When HgMgO$_2$ [P6$_3$/mmc, No. 194] is calculated with r²SCAN, the hole effective mass (harmonic mean over directions) is 1.403 m0. We ran HSE on Al$_4$InN$_2$P$_3$ [R3m, No. 160] ((10$\bar{1}$0) biaxial strain, ε = +3%) and found that its calculated lowest direct bandgap is 0.151 eV, its E$_{strain}$ is 20.51 meV per atom and its average of the two in-plane principal stresses (tension taken as positive) is 6.216 GPa.